compound  system  theory  remark  shortest distance from the molecule's C to the surface's Cu [Å]  shortest distance from the molecule's Ru to the surface's Cu [Å]  elongation of the molecule's most stretched Ru-C bond on adsorption [%]  net Bader charge of the adsorbed molecule [e]
clean copper (100) surface  tricarbonyl(trimethylenemethane)ruthenium adsorbed, 1.01 nm² of surface per supercell  r2SCAN+rVV10  the adsorbed molecule has a nearly broken bond  2.05  2.58  119  -0.93